First-principles data

When Ba2RuO5 (space group P4/mmm) is calculated with r2SCAN, the single-crystal elastic constant C11 is 134 GPa, the single-crystal elastic constant C12 is 17.0 GPa, the single-crystal elastic constant C13 is 47.6 GPa, the single-crystal elastic constant C33 is 230 GPa, the single-crystal elastic constant C44 is 26.2 GPa and the single-crystal elastic constant C66 is 19.1 GPa.

We ran r2SCAN on BaMg2Ga (space group Cmcm) and found that its single-crystal elastic constant C44 is 14.5 GPa, its single-crystal elastic constant C55 is 36.5 GPa and its single-crystal elastic constant C66 is 20.6 GPa.

When AuRhSnSe3 (space group Cmcm) is calculated with r2SCAN, the single-crystal elastic constant C44 is 17.0 GPa, the single-crystal elastic constant C55 is 27.2 GPa and the single-crystal elastic constant C66 is 16.2 GPa.

We ran r²SCAN+rVV10 on Cs3SbS3 (space group P213) and found that its single-crystal elastic constant C11 is 23.9 GPa, its single-crystal elastic constant C12 is 10.6 GPa and its single-crystal elastic constant C44 is 6.0 GPa.